According to SevenNet-0 (machine-learned potential), monoclinic PbGe<sub>4</sub>Si<sub>7</sub> [#8] has an atomic volume of 23.2 Å3/atom.

According to PET-OMat-S (machine-learned potential), rock-salt LaSb [Fm-3m] (+1.5% biaxial strain in the (001) plane) has a ΔE vs. the undeformed cell of 6.014 meV atom⁻¹ and a half-trace of the in-plane stress tensor (compression negative) of 1.755 GPa.